Computed values

SevenNet-l3i5 (machine-learned potential) run on C₄NbWZr₂ (space group P-1) finished: mean atomic volume = 12.0 A^3/atom
r2SCAN+D3(BJ) run on Bi₄S₆Sb₄Se₅Te (space group Pm) finished: E_f = -0.36 eV/atom
revPBE run on Al₄Cu (space group Immm), (001) face, 7.0 Å film finished: computed band gap = 0.00 eV
rev-vdW-DF2 run on ordered PtS₀.₅Se₁.₅ (space group P2/m), sheet, 2 layers finished: E_vac − E_CBM = 4.91 eV
GGA-PBEsol run on As₃Ga₆N₂P (space group P1) finished: mean atomic volume = 17.7 A^3/atom
GGA-PBEsol run on MnTe (space group Cmcm), I substituting for Te, 1 in 16 finished: cell parameter a = 3.944 Å, lattice parameter b = 7.357 Å, c = 5.959 Å, doped-site bond distance d_avg, averaged over the 6 nearest neighbours = 2.926 Å, per-atom volume change ΔV/V0 = 1.925 %
HSE06@PBE run on InGaS2 (space group R3m), sheet, 3 layers (remark: doubtful) finished: IP = 6.80 eV
HSE06@PBE run on AlAs₅Ga₃In (space group Cm), (010) face, 6.2 Å film finished: computed direct band gap = 1.194 eV